{"formula": "tetragonal BaRh2GeP", "sg": "I4mm, No. 107", "xc": "r2SCAN", "V_zz at the Ba nucleus [×10²¹ V/m²]": -10.1, "η_Q(Ba)": 0.00, "Ba NQCC (absolute value) [MHz]": 57.5, "position of the highest-frequency peak in the barium NQR spectrum [MHz]": 28.8, "V_zz at the Rh nucleus [×10²¹ V/m²]": 1.74, "η_Q(Rh)": 0.47}